crystal, space group, case, method, remark, result
clean GaP(001)-(2×4) in the mixed-dimer model, -, "reaction Zn(CH3)2(g) → ZnCH3* + CH3* (dissociative adsorption; ZnCH3 goes to the P atom and CH3 to the Ga atom) at the two atoms of one dimer (bare Ga and bare P), surface supercell of 2.36 nm²", rev-vdW-DF2//r2SCAN+rVV10, not checked against measurements, precursor-state adsorption energy before reaction (negative = bound) -0.42 eV; product energy referenced to the separated reactants -1.22 eV
aqueous cleavage of the Si-O bond of Si(OH)3-OH by HF with acetic acid, -, "3 more waters included explicitly, 1 mol dm⁻³ etchant with its components already associated, proceeds associatively", ωB97M-V/SMD//B3LYP-D4, this method missed its lab check, ΔG of the product complex vs. separated reactants (25 °C) -6.1 kJ/mol
porous organosilicate glass (SiCOH) with two methyl groups to three Si (modelled as Si27C18O45H54), -, "reaction Si-O + HCl → Si-Cl + H-O of one molecule with one Si-O bond, at one 1.63 Å bond picked for a low product, with the attacked Si bonded to 3 O and 1 C, and the leaving O to 2 Si at an angle of 151° to the bond", r2SCAN on r2SCAN+rVV10 geometries, "barely checked against measurements; the glass is a bond-switching model; probably about 0.2 eV too low, to judge by coupled cluster on molecules", transition-state energy relative to the gas-phase molecule and pristine glass 1.13 eV; activation energy relative to the molecule's lowest-energy state next to the bond 1.33 eV
free pair of neutral germanium and tantalum atoms, -, "state: lowest found, energy reference: free atoms", scalar-relativistic r2SCAN, not checked against measurements, interatomic potential at 0.8 Å 464.2 eV; interatomic potential at 0.9 Å 281.9 eV
β-gallium sesquioxide, C2/m, "vacancy-mediated sulfur diffusion on the oxygen sublattice, path: the lowest for long-range travel along one line, charge +2", PBEsol, not checked against measurements, "ΔP_min, lowest principal value of the transition-state elastic dipole tensor less the orientational average of the ground-state one (P > 0 for expansion) -16.5 eV; middle principal value of the elastic dipole difference between the transition state and the orientational average of the ground state, positive for expansion 0.5 eV; maximum eigenvalue of the elastic dipole difference P_saddle − ⟨Pgs⟩, with ⟨ ⟩ the average over orientations (positive = expansive) 3.4 eV"
amorphous MoO3 with 4.1 OH per nm² (a model of molybdenum's native oxide), -, "reaction O-H* + HfCl4 → O-HfCl3* + HCl at a full inhibitor layer of butylphosphonic acid (bound by BuPO3H2 + OH* → PC4H10O3* + H2O; 3.4 per nm²), less one molecule per cell,, 1.46 nm² cell", r2SCAN+rVV10, "not checked against measurements; from a constrained structure, not a true saddle; one patch of a glass that a learned potential made; the reference layer relaxed to a lower form", "ETS − E(separated reactants) -0.85 eV; activation barrier relative to the adsorbed state 0.50 eV; change in transition-state energy on inhibition, inhibited minus uninhibited, most favourable site on each surface -0.17 eV"
gas-phase dissociative electron attachment e⁻ + TaCpCl4 → TaCpCl3⁻ + Cl, -, -, B2GP-PLYP-D3(BJ)//ωB97X-D3(BJ), not checked against measurements; a ground state's spin is unsure, 0 K thermochemical threshold energy 2.11 eV
the gas-phase dissociative ionization e⁻ + MoBr → Mo + Br⁺ + 2 e⁻, -, -, ωB97M-V//ωB97X-D3(BJ), "not checked against measurements; includes a large, rough spin-orbit shift", 0 K thermochemical threshold energy 14.92 eV
RuAl(110) (clean surface), -, "C atom (bonded to 2 H, C and Al, and to Ru of the surface; C-C 1.53 Å, C-Al 2.01 Å, C-surface Ru 2.52 Å) of intact adsorbed AlEt3, surface concentration Γ = 1.00 nm⁻²", RPBE ΔSCF on r2SCAN+rVV10 geometries, not checked against measurements, "core-level C 1s binding-energy shift (relative to C bonded to 2 H, C and Al in gaseous AlEt3, after adding the adsorbate-free surface's work function) -1.29 eV"
parallel PtSe₂ (top)/GaSe (bottom) heterobilayer switched from AbbA BcA to AbbA CaB stacking by interlayer sliding, -, "stacking listed bottom to top, anions in uppercase, layers strained to a common in-plane lattice constant", rev-vdW-DF2, not checked against measurements; sensitive to the choice of valence shells, interlayer binding energy (in AbbA CaB stacking) 17.69 meV/Å²; sliding barrier (out of AbbA CaB stacking) 19.29 meV per unit cell; sliding barrier per area (out of AbbA CaB stacking) 1.586 meV/Å²; sliding barrier (out of AbbA BcA stacking) 18.04 meV per unit cell; peak interlayer shear stress (out of AbbA CaB stacking) 361 MPa
polar dissociation of an isolated SiF₃Br molecule to SiF₂Br⁺ and F⁻ by electron impact, -, -, ωB97M-V//ωB97X-D3(BJ), not checked against measurements, 0 K thermochemical threshold energy 11.79 eV
vitreous SiO₂, -, "reaction Si-O + HCl → Si-Cl + H-O of one molecule with one Si-O bond, lowest among the bonds of this kind examined", r2SCAN on r2SCAN+rVV10 geometries, "barely checked against measurements; a learned potential made the glass; probably about 0.2 eV too low, to judge by coupled cluster on molecules; a higher saddle may lie on the way", transition-state energy relative to the gas-phase molecule and pristine glass 0.96 eV
Se vacancy with added O near the interface of amorphous HfO2 on monolayer WSe2, -, d = 1.6 Å from interface 1 into ML WSe₂, TASK, one site in one model; shallow levels aren't counted, charge state of lowest formation energy for EF from Ev to Ec of monolayer WSe₂ 0.00 e
free pair of neutral boron and silver atoms, -, "state: lowest found, energy reference: free atoms", scalar-relativistic ωB97M-V, not checked against measurements, interatomic potential at 1.5 Å 1.545 eV; interatomic potential at 1.6 Å 0.142 eV; interatomic potential at 1.8 Å -1.301 eV
an isolated pair of neutral F and Ni atoms, -, "lowest electronic state found, relative to the separate atoms", scalar-relativistic MP2, not checked against measurements, interatomic potential at 0.4 Å 967.8 eV; interatomic potential at 0.45 Å 671.0 eV; interatomic potential at 0.5 Å 475.1 eV; interatomic potential at 0.6 Å 253.7 eV; interatomic potential at 0.7 Å 144.7 eV; interatomic potential at 0.8 Å 85.69 eV
the gas-phase reaction In(OEt)3 → In(OH)(OEt)2 + C2H4, -, -, PBE0-D3(BJ), not checked against measurements, enthalpy of reaction at 298 K 65.9 kJ/mol; ΔS of reaction at T = 298 K and p = 1 bar 164 J/(mol K)
isolated slab with 6 metal-atom layers built from bulk ferroelectric Pca21 Hf₀.₅Zr₀.₅O₂ in the (100) orientation, -, "[001] polar axis, Hf and Zr on alternating atomic planes, H₂O adsorbed on both surfaces at 1 per 26 Å² each", r2SCAN+rVV10, not checked against measurements; sensitive to the arrangement of H; the k-mesh can miss a band edge, "depth of the bulk conduction band minimum below the vacuum level of the positive polar face 2.60 eV; electron affinity χ of the negatively poled surface, referenced to the bulk conduction band minimum 2.81 eV"
the fcc Ir(111) / 7 atomic planes of bcc Mo(110) / fcc Ir(111) junction, -, "listed from the bottom up, matched at 15:14:15 surface cells, strained by up to 1.4%, each crystal's close-packed rows turned from the last one's by 11° then 11°, the two leads aligned", r2SCAN, an idealized interface, interlayer distance between Mo and the upper Ir 2.29 Å; shortest interatomic distance between the Mo layer and the Ir above it 2.48 Å
orthorhombic Ru₂Si (ruthenium silicide), Pnma, -, PBEsol, not checked against measurements, λ 0.403; λtr (∥ a) 0.395; b-axis transport EPC constant 0.409; transport electron-phonon coupling constant λtr along c 0.409; ωln (log-averaged phonon frequency) 19.8 meV
perovskite SrTiO3 with 1 La for Sr and 1 Al for Ti in 4 formula units, -, "lowest arrangement found, (001) film at -2% biaxial strain, space group P2, pseudocubic axes a ≤ b", LDA, the same calculation in r2SCAN+rVV10 missed its lab check; for one orientation of the dopants; r2SCAN+rVV10 missed a lab check of how strain shifts anatase's soft mode; omits the quantum motion that keeps real SrTiO3 non-polar, polar soft-mode frequency ωSM along a 187 cm^-1; soft-mode frequency along the b axis 154 cm^-1; polar soft-mode frequency ωSM along c 153 cm^-1; soft-mode dielectric strength normalised to the sum over all polar phonons (E ∥ a) 0.39; fraction of the b-axis ionic permittivity due to the soft mode 0.23; ratio of the soft-mode dielectric strength to the ionic permittivity along c 0.60
"thermal ALD of Ru on Ru(0001) from Ru(EtCp)2, then N2H4", -, "doses: 10 Pa for 2 s then 100 Pa for 10 s, with 5 s purges", a mean-field microkinetic model on rev-vdW-DF2 (worse than guessing on published processes), "this model missed its lab check; the model has no sink for the precursor's carbon, so any that stays limits growth; self-limited growth", net Ru GPC at 400 °C 1.3 atoms/nm²
"dissociative electron ionisation of an isolated Ru(CO)₄(OH₂) molecule into Ru(CO)₄⁺, neutral H₂O and 2 outgoing electrons", -, -, r2SCAN-D4//ωB97X-D3(BJ), not checked against measurements, 0 K thermochemical threshold energy 8.08 eV
dissociative electron capture by gaseous OsO₄ to give OsO₃ + O⁻, -, -, r2SCAN-D4//ωB97X-D3(BJ), not checked against measurements, 0 K thermochemical threshold energy 3.60 eV
reaction PtBr(CO)₂(g) + e⁻ → Pt(CO)₂⁺(g) + Br(g) + 2e⁻, -, -, PBE0-D3(BJ)//ωB97X-D3(BJ), not checked against measurements, 0 K thermochemical threshold energy 10.74 eV
adsorbate-free Ir(111), -, "O atom (bonded to C, and to Ir of the surface; accepting an H bond from O) of intact adsorbed hexafluoroacetylacetone (enol), surface concentration Γ = 0.98 nm⁻²", r2SCAN on r2SCAN+rVV10 geometries, -, Bader atomic charge q(O) in the electronic ground state -1.04 e; q_Bader(O) with the core hole (hole charge included) -0.69 e; Bader electron gain ΔN of the adsorbate in response to core ionization (overestimates the transferred charge) 0.73
BP, F-43m, "30° Shockley partial, Burgers vector 1/6⟨112⟩, line along ⟨110⟩, glide plane (111), core structure: shuffle set, without the glide set's core column, dipole array with cores 15 Å apart", r2SCAN, the same calculation in HSE06 missed its lab check, "energy of the highest occupied state above the bulk valence band maximum, taken over both cores, for a bulk band gap of 1.42 eV 0.38 eV; lowest empty electronic level of the two cores, referenced to the bulk Ev (Eg,bulk = 1.42 eV) 0.59 eV"
gaseous SeF4, -, name: selenium tetrafluoride, B2GP-PLYP-D3(BJ)//ωB97X-D3(BJ), not checked against measurements, vertical IE 13.23 eV; adiabatic IE 12.46 eV; vertical electron affinity 0.46 eV; vertical photodetachment energy of the anion 4.41 eV
amorphous In2O3, -, "O atom (bonded to 3 In at 2.05 to 2.11 Å), defect-free, quenched sample 3", LAK on r2SCAN geometries, such values missed their lab check; a learned potential made the glass, ¹⁷O quadrupolar coupling constant C_Q 4.55 MHz
non-crystalline In–Ga–Zn oxide with [In]:[Ga]:[Zn] = 1:1:2, -, "O atom (bonded to 2 In, 1 Ga and 1 Zn; 3.96 Å from the defect) at interstitial H (charge +1; as a hydroxyl; nearest metals Zn at 2.3 Å, Zn at 2.5 Å, Ga at 2.5 Å, In at 2.9 Å and Ga at 3.0 Å)", r2SCAN, such values missed their lab check; a learned potential made the glass, ¹⁷O quadrupolar coupling constant C_Q 4.21 MHz; asymmetry parameter of the nuclear quadrupole interaction 0.30
gas-phase dissociative electron attachment e⁻ + SiMeEt → SiMe⁻ + C2H5, -, -, r2SCAN-D4//ωB97X-D3(BJ), not checked against measurements, 0 K thermochemical threshold energy 1.71 eV
reaction iPr-dad* → 2 CH3CH(CH3)NCH* on Ni/Si-terminated NiSi(111), -, "iPr-dad: 1,4-diisopropyl-1,4-diazabutadiene", rev-vdW-DF2, "this method missed its lab check; the barrier may be too low, as DFT didn't follow the whole path", TS energy vs. gas-phase reactant -2.80 eV
α-aluminum(III) oxide, R3̄c, "complex formed by a substitutional silicon impurity at the aluminum site and a vacancy on the aluminum sublattice, charge -1, spin 1/2, about C1 symmetry, nucleus: O with 4 Al at 1.86 to 2.01 Å, 2.5 Å from the atom with the most spin", r2SCAN on HSE06 geometries, in a test radical the isotropic part was over 25% off the all-electron value, ¹⁷O isotropic hyperfine coupling constant -20.3 MHz; b(¹⁷O) in A∥ = a + 2b -20.6 MHz